At the HSE06 (relaxed in HSE06) level, F on O's site in amorphous In-Ga oxide (In:Ga = 1:5) (mean over sites) (remark: a learned potential made the glass; not checked against measurements; some of its traps are shallow in r2SCAN, and may ionise in a larger cell) shows an E_c − ε(-1/+1) of -0.40 eV.